Simulation summary

## zinc oxide ZnO, V_Zn-Sn_Zn complex, charge +1, spin 1/2, about C1 symmetry, nucleus: Zn with 4 O at 1.93 to 2.00 Å, 2.0 Å from the atom with the most spin
PBEsol on HSE06 geometries results
remark: the isotropic part lacks core polarization
⁶⁷Zn isotropic hyperfine interaction A_iso: -13.9 MHz
⁶⁷Zn dipolar hyperfine coupling T (A∥ = a_iso + 2T): -1.99 MHz

## indium gallium zinc oxide InGaZnO₄ (space group P2/m, #10), V_In-Ga_Zn complex, Ga and Zn ordered in rows, charge -1, spin 1/2, on the In site with 6 O at a mean 2.19 Å, about Cs symmetry, nucleus: Zn with 5 O at 1.96 to 2.22 Å, 2.02 Å from the atom with the most spin
DFT-HSE06 results
remark: the isotropic part lacks core polarization
⁶⁷Zn isotropic hyperfine interaction A_iso: -17.2 MHz
⁶⁷Zn dipolar hyperfine coupling T (A∥ = a_iso + 2T): 1.90 MHz